{"compound": "YNaCl4", "space_group": "P-1", "method": "HSE06", "computed band gap Eg [eV]": 5.8}
{"compound": "HgAgKI4", "space_group": "I-4", "method": "r2SCAN+rVV10", "atomic volume [A^3/atom]": 46}
{"compound": "OsLa4I5", "space_group": "C2/m", "method": "r2SCAN+rVV10", "mass density [g cm⁻³]": 5.97, "E_hull (compound itself excluded from the hull) [meV per atom]": 0, "cohesive energy [eV atom⁻¹]": 4.64, "Fermi-level density of states [per eV per atom]": 0.54}
{"compound": "SnInCuSe4", "space_group": "I-4", "method": "r2SCAN+rVV10", "atomic volume [A^3/atom]": 26}
{"compound": "Pa2Pb3O8", "space_group": "I4/mmm", "method": "HSE06", "computed band gap Eg [eV]": 2.9}
{"compound": "K2Sr(O2)2", "space_group": "P63/mmc", "method": "DD-r2SCANH with spin-orbit coupling", "minimum direct energy gap less the fundamental gap with the dielectric-dependent hybrid DD-r²SCANH [eV]": 0.24}
{"compound": "Rb2SnCl6", "space_group": "Fm-3m", "method": "r2SCAN+rVV10", "elastic shear modulus [GPa]": 10, "Young's modulus (Y) [GPa]": 25}
{"compound": "magnesium gallium selenide (MgGa2Se4)", "space_group": "I-4", "method": "HSE06", "atomic volume [A^3/atom]": 26}
{"compound": "AlNi2Co2Ce", "space_group": "Cmmm", "method": "r2SCAN", "remark": "the magnetic order is undecided", "magnetic moment per atom [μB per atom]": 0.0}
{"compound": "KMgVO4", "space_group": "Cc", "method": "r2SCAN+rVV10", "computed band gap Eg [eV]": 4.2}
{"compound": "V5CrO6", "space_group": "R-3m", "method": "r2SCAN+U", "atomic volume [A^3/atom]": 11}
{"compound": "MoV2O8", "space_group": "P1", "method": "r2SCAN+rVV10", "formation enthalpy [eV atom⁻¹]": -2.2}
{"compound": "GaCoU", "space_group": "P-62m", "method": "PBE", "mass density [g cm⁻³]": 12.24, "E_hull (compound itself excluded from the hull) [meV per atom]": -27, "cohesive energy [eV atom⁻¹]": 4.96, "Fermi-level density of states [per eV per atom]": 1.50, "experimental value": "density 11.96 g/cm³ (300 K)"}
{"compound": "AcSCl", "space_group": "Pca21", "method": "r2SCAN", "mass density [g cm⁻³]": 5.24, "E_hull (compound itself excluded from the hull) [meV per atom]": 16, "cohesive energy [eV atom⁻¹]": 5.28}
{"compound": "Fe3KCs2F12", "space_group": "C2/m", "method": "r2SCAN", "remark": "the magnetic order is undecided", "site magnetic moment (max.) [Bohr magnetons]": 3.95, "μ_0M_s [T]": 0.00, "magnetic energy difference ΔE = E_other − EFM (lowest-energy other order) [meV per magnetic atom]": -71}
{"compound": "tetragonal gadolinium oxybromide", "method": "PBE", "site magnetic moment (max.) [Bohr magnetons]": 6.78, "μ_0M_s [T]": 0.00, "magnetic energy difference ΔE = E_other − EFM (lowest-energy other order) [meV per magnetic atom]": -7}
{"compound": "V2Li2O5", "space_group": "Pmma", "method": "the learned potential PET-OMATPES, at its own relaxed structure and not DFT's", "average atomic volume at the MLIP-relaxed geometry [A^3/atom]": 10.83, "formation energy ΔEf predicted by a machine-learned interatomic potential (MLIP) for its own relaxed structure [eV atom⁻¹]": -2.439, "energy above hull (E_hull) from relaxation with only a machine learning interatomic potential [meV per atom]": 138}
{"compound": "TcTa2Ti", "space_group": "F-43m", "method": "r2SCAN+rVV10", "atomic volume [A^3/atom]": 16}
{"compound": "HfSrF4", "space_group": "I4/mcm", "method": "r2SCAN", "mass density [g cm⁻³]": 5.82, "cohesive energy [eV atom⁻¹]": 5.41, "Fermi-level density of states [per eV per atom]": 0.067}
{"compound": "Sn3PtNi2Hf3", "space_group": "Imm2", "method": "r2SCAN", "magnetic moment per atom [μB per atom]": 0.0}
{"compound": "BaB2O2F4", "space_group": "C2", "method": "PBE", "magnetic moment per atom [μB per atom]": 0.0}
{"compound": "AuRbTe", "space_group": "P63/mmc", "method": "PBE", "formation enthalpy [eV atom⁻¹]": -0.7}
{"compound": "V2BeB", "space_group": "Amm2", "method": "r2SCAN", "formation enthalpy [eV atom⁻¹]": -0.5}
{"compound": "NaRu(PO4)2", "space_group": "R-3", "method": "r2SCAN", "magnetic moment per atom [μB per atom]": 0.0}